Simulation summary

wurtzite GaN, defect pair of a lithium-for-gallium substitution and an iron-for-gallium substitution, charge -1, spin 3, about Cs symmetry, nucleus: N with 1 Fe at 1.88 Å, 2 Ga at 1.90 Å and 1 Li at 2.00 Å, 1.88 Å from the atom with the most spin
functional: HSE06
remark: a state with opposed spins is lower; not HSE06's ground state
smallest-magnitude principal value of the ¹⁴N hyperfine tensor: 3.17 MHz
principal component of A(¹⁴N) with the second-largest magnitude: 4.97 MHz
largest-magnitude principal component of the nitrogen-14 hyperfine interaction: 6.08 MHz
core-polarization correction to the ¹⁴N Fermi-contact hyperfine coupling: -2.21 MHz